First-principles data

Q: What does r2SCAN+rVV10 give for a free-standing ZrO2 slab (parent phase: polar orthorhombic Pca21, orientation: (001), cation layers: 6) (polar axis c, with 1 HCl taken up on each face per 27 Å² cell, faces named by its polarization as cut) (remark: not checked against measurements; the film left that phase as it relaxed, and what it became depends on the search)?
A: The bond length averaged over cation layer 1 counting inward from the face toward which the polarization points is 2.119 Å, the bond length averaged over cation layer 2 counting inward from the face toward which the polarization points is 2.137 Å, the bond length averaged over cation layer 3 counting inward from the face toward which the polarization points is 2.141 Å, the bond length averaged over cation layer 4 counting inward from the face toward which the polarization points is 2.141 Å, the bond length averaged over cation layer 5 counting inward from the face toward which the polarization points is 2.135 Å and the bond length averaged over cation layer 6 counting inward from the face toward which the polarization points is 2.138 Å.

Task: estimate the r2SCAN+rVV10 result for Pmn21-HfO2 (polar orthorhombic) as a freestanding (101) slab 6 cation layers thick (indexed on a 3.4 × 5.1 × 3.8 Å cell, with 1 × (OH⁻ added on the positive face and H⁺ added on the negative face) per 26 Å² cell, faces named by its polarization as cut) (remark: not checked against measurements; the film left that phase as it relaxed, and what it became depends on the search).
Answer: bond length averaged over cation layer 1 counting inward from the face toward which the polarization points 2.077 Å, bond length averaged over cation layer 2 counting inward from the face toward which the polarization points 2.131 Å, bond length averaged over cation layer 3 counting inward from the face toward which the polarization points 2.129 Å, bond length averaged over cation layer 4 counting inward from the face toward which the polarization points 2.126 Å, bond length averaged over cation layer 5 counting inward from the face toward which the polarization points 2.133 Å and bond length averaged over cation layer 6 counting inward from the face toward which the polarization points 2.093 Å

Task: estimate the r2SCAN+rVV10 result for an M-phase (P21/c) Hf0.5Zr0.5O2 (011) film with 8 layers of metal ions and vacuum on both sides (Hf and Zr in alternate planes, with 5 H2O taken up on each face per 38 Å² cell) (remark: not checked against measurements).
Answer: bond length averaged over cation layer 1 as counted from each of the two surfaces 2.135 Å, bond length averaged over cation layer 2 as counted from each of the two surfaces 2.127 Å, bond length averaged over cation layer 3 as counted from each of the two surfaces 2.133 Å and bond length averaged over cation layer 4 as counted from each of the two surfaces 2.129 Å